{"formula": "Al8NP7", "sg": "P-4m2", "xc": "TPSSh", "calculated Eg (direct) [eV]": 1.593}
{"formula": "rhombohedral Mg₇S₂Se₃Te₂", "sg": "R3m", "xc": "HSE06", "calculated Eg (direct) [eV]": 2.225}
{"formula": "hexagonal potassium zinc phosphide (KZnP)", "sg": "P6̄m2", "xc": "MACE-MPA-0+D3(BJ) (machine-learned potential)", "formation energy [eV atom⁻¹]": -0.44}
{"formula": "rhombohedral GeBiTe₃", "sg": "R3̄", "xc": "r²SCAN+D3(BJ)", "average volume per atom [A^3/atom]": 33.8}
{"formula": "InGa3PAs3", "sg": "Amm2", "xc": "PET-MAD-S 1.6 (machine-learned potential)", "formation energy [eV atom⁻¹]": -0.40}
{"formula": "tetragonal intermetallic NbMoAg₂Al₄", "sg": "P4̄m2", "xc": "PBEsol", "elastic constant C33 [GPa]": 208.4, "elastic constant C44 [GPa]": 62.04, "ν (Hill average)": 0.342}
{"formula": "cubic zirconium rhodium arsenide (ZrRhAs)", "sg": "F4̄3m", "xc": "r²SCAN", "cell length a [Å]": 6.072, "crystal density [g/cc]": 7.982, "average nearest-neighbor distance [Å]": 2.629, "average distance between As and its 4 nearest neighbours [Å]": 2.629}
{"formula": "trigonal zinc cadmium selenide (ZnCd₅Se₆)", "sg": "P31m", "xc": "r²SCAN", "maximum phonon frequency at Γ (simulation cell) [1/cm]": 201.5, "alloy formation enthalpy from the P63mc parent compounds CdSe and ZnSe [meV per atom]": 4.013}
{"formula": "monoclinic CuAgGeS₂Te", "sg": "Cm", "case": "+3% biaxial strain in the (010) plane, other dimensions held", "xc": "PET-MAD-S 1.6 (machine-learned potential)", "E_strained − E_unstrained [meV per atom]": 16.12, "mean in-plane normal stress in the tension-positive convention [GPa]": 3.505}
{"formula": "Ti3NbB4", "sg": "Cm", "xc": "HSE06", "calculated band gap [eV]": 0.00}
{"formula": "cubic intermetallic BaTiIrIn", "sg": "F4̄3m", "xc": "r²SCAN", "remark": "without LO-TO splitting", "maximum zone-center phonon frequency (no LO-TO splitting) [1/cm]": 167}
{"formula": "orthorhombic Ca₂MgPAs", "sg": "Cmc2₁", "case": "+0.8% biaxial strain in the (010) plane", "xc": "WC", "average volume per atom [A^3/atom]": 24.5}
{"formula": "orthorhombic intermetallic Ti₃Zn₂Cd", "sg": "Cmmm", "xc": "r²SCAN+D3(BJ)", "near-Fermi-level density of states (DOS, window half-width ≈ 0.2 eV) [states/eV per atom]": 0.514, "spin polarization ratio near the Fermi energy [%]": 15.36, "max. atomic spin moment ms [μB]": 0.867}
{"formula": "tetragonal intermetallic Ti₃Au", "sg": "P4/mmm", "case": "on the lattice of Ti3Cu", "lab value": "unstrained Ti3Au (A15, Pm-3n): band gap = 0 eV (a metal, no gap)", "xc": "HSE06", "calculated band gap [eV]": 0.00}
{"formula": "AgBiO3", "sg": "C2/m", "lab value": "AgBiO3 (R-3): optical gap = 0.8 eV (diffuse reflectance)", "xc": "GAM", "calculated band gap [eV]": 0.00}
{"formula": "BAl2N3", "sg": "Cc", "xc": "r²SCAN", "average volume per atom [A^3/atom]": 8.8}
{"formula": "tetragonal intermetallic TiNbVBi", "sg": "I4/mmm", "case": "-0.5% biaxial strain in the (100) plane", "xc": "LDA", "near-Fermi-level density of states (DOS, window half-width ≈ 0.2 eV) [states/eV per atom]": 0.818}
{"formula": "cubic intermetallic GaPd₂Cu", "sg": "Fm3̄m", "xc": "r²SCAN", "frequency of the lowest Γ-point optical mode (negative values denote imaginary frequencies) [1/cm]": 140.9}
{"formula": "orthorhombic intermetallic NiAuIn", "sg": "Imma", "xc": "HISS+SOC", "near-Fermi-level density of states (DOS, window half-width ≈ 0.2 eV) [states/eV per atom]": 0.358}
{"formula": "cubic intermetallic Hf₂MnRu", "sg": "Fm3̄m", "xc": "PET-OMat-S (machine-learned potential)", "average volume per atom [A^3/atom]": 16.5}
{"formula": "tetragonal calcium ruthenium germanide (CaRu₂Ge₂)", "sg": "I4/mmm", "xc": "N12", "near-Fermi-level density of states (DOS, window half-width ≈ 0.2 eV) [states/eV per atom]": 0.443}
{"formula": "Li2BeSiTe4", "sg": "I-4", "xc": "r²SCAN", "average volume per atom [A^3/atom]": 27.6}
{"formula": "tetragonal SrRh₂B₂N", "sg": "I4/mmm", "case": "at 10 GPa", "xc": "optB88-vdW", "near-Fermi-level density of states (DOS, window half-width ≈ 0.2 eV) [states/eV per atom]": 0.261}
{"formula": "tetragonal SrRu₂SiP", "sg": "I4mm", "xc": "PET-OMat-S (machine-learned potential)", "elastic constant C44 [GPa]": 60.99, "ν (Hill average)": 0.174, "polycrystalline longitudinal sound velocity [km s⁻¹]": 5.130, "vt (polycrystal) [km s⁻¹]": 3.223, "Debye temperature from elastic wave velocities [K]": 401.4}